* (101) surface of α-cristobalite SiO₂ with a single-silanol density of 4.9 nm⁻², C atom (in C9H22N3, which has no bond to the surface; bonded to 3 N) of reacted N,N'-diisopropyl-N'',N''-dimethylguanidine (turned into C9H22N3 (with H from the slab, with no bond to the surface)), at a coverage of 0.61/nm²: PBEsol ΔSCF on r2SCAN+rVV10 geometries (remark: its lab check passed, but had no case like this; other products may be lower) core-level C 1s binding energy (from the vacuum level of the adsorbate-free surface, calibrated to one measured line) 293.94 eV
* (0001) surface of ruthenium with every fcc hollow occupied by one hydrogen atom, C atom (bonded to 3 H and N; one of 8 alike) of intact adsorbed Hf(NMe2)4, at a coverage of 0.99/nm²: RPBE ΔSCF on r2SCAN+rVV10 geometries (remark: its lab check passed, but had no case like this; partly dissociated, with a bond stretched by over 18%; a bond of the surface opens) core-level C 1s binding energy (from the Fermi level, calibrated to one measured line) 285.30 eV